DFT results

Within r2SCAN, the N-F pair (N_O–F_O) in ordered Hf0.5Zr0.5O2 in Pc, No. 7 (polar orthorhombic structure with alternately stacked Hf and Zr (001) planes, net charge 0, occupying the O positions bonded to 2 Zr (2.04–2.16 Å) + 1 Hf (2.13 Å) and to 2 Hf (2.12–2.24 Å) + 2 Zr (2.15–2.26 Å)) (remark: such values missed their lab check, which had only other elements) is found to have a Zr 3d EB(defective) − EB(pristine) in the initial-state picture for an atom 1.8 Å from the defect centre of -0.32 eV, a Zr 3d EB(defective) − EB(pristine) in the initial-state picture for an atom 2.7 Å from the defect centre of -0.24 eV and a Zr 3d EB(defective) − EB(pristine) in the initial-state picture for an atom 3.4 Å from the defect centre of 0.27 eV.
Within r2SCAN, the Si-N pair (Si_Zr–N_O) in monoclinic ZrO2 (charge state -1, at the O site coordinated by 4 Zr at 2.15–2.27 Å) (remark: such values missed their lab check, which had only other elements) is found to have a Zr 3d EB(defective) − EB(pristine) in the initial-state picture for an atom 2.5 Å from the defect centre of -0.34 eV, a Zr 3d EB(defective) − EB(pristine) in the initial-state picture for an atom 2.8 Å from the defect centre of -0.23 eV, a Zr 3d EB(defective) − EB(pristine) in the initial-state picture for an atom 2.9 Å from the defect centre of -0.30 eV, a Zr 3d EB(defective) − EB(pristine) in the initial-state picture for an atom 3.5 Å from the defect centre of -0.17 eV, a Zr 3d EB(defective) − EB(pristine) in the initial-state picture for an atom 3.9 Å from the defect centre of -0.38 eV and a Zr 3d EB(defective) − EB(pristine) in the initial-state picture for an atom 4.1 Å from the defect centre of -0.40 eV.